Computed values

When BaPtGe3 (space group I4mm) is calculated with r²SCAN, the crystal density is 8.44 g/cm³, the energy relative to competing phases is -63 meV atom⁻¹, the E$_{coh}$ is 4.55 eV per atom and the DOS at E$_F$ is 0.31 per eV per atom.

When Hg2MoO5 (space group P-1) is calculated with r²SCAN, the volume is 16.3 Å³/atom.